gaseous YCl3(OH2) by PBE0-D3(BJ) => shortest Y-Cl distance (centre to ligand) 2.446 Å, longest Y-Cl distance (centre to ligand) 2.461 Å, Y-O distance (centre to ligand) 2.341 Å, intrinsic atomic orbital charge on the central Y 1.24 e, Bader charge on the central Y 2.16 e
gaseous YCl3(PH3)⁻, doublet, anion of: trichloro(phosphine)yttrium by ωB97X-D3(BJ) => shortest Y-Cl distance (center to ligand) 2.525 Å, longest Y-Cl distance (center to ligand) 2.535 Å, Y-P distance 2.830 Å, smallest Cl-Y-Cl angle 110 degrees, largest Cl-Y-Cl angle 118 degrees, smallest Cl-Y-P angle 81 degrees
gaseous YCl2Br⁺, doublet, cation of: bromodichloroyttrium by ωB97X-D3(BJ) => shortest Y-Cl distance (center to ligand) 2.348 Å, longest Y-Cl distance (center to ligand) 2.462 Å, Y-Br distance 2.669 Å, smallest Br-Y-Cl angle 66 degrees, largest Br-Y-Cl angle 115 degrees, Cl-Y-Cl angle 117 degrees
gaseous YCl3(SMe2)⁺, doublet, cation of: trichloro(dimethyl sulfide)yttrium by ωB97X-D3(BJ) => shortest Y-Cl distance (center to ligand) 2.407 Å, longest Y-Cl distance (center to ligand) 2.508 Å, Y-S distance 2.967 Å, smallest Cl-Y-Cl angle 108 degrees, largest Cl-Y-Cl angle 119 degrees, smallest Cl-Y-S angle 60 degrees